DFT results

- MgTiN2 (Pmc21): DFT (r2SCAN) cell volume per atom 11.4 Å³/atom
- yttrium orthoscandate (No. 62): DFT (r2SCAN) cell volume per atom 12.2 Å³/atom
- Ca2HfO4 (Pbam): HSEsol cell volume per atom 12.8 Å³/atom
- NiFeZr8Ru7Te8 (No. 216): r2SCAN+rVV10 cell volume per atom 19.6 Å³/atom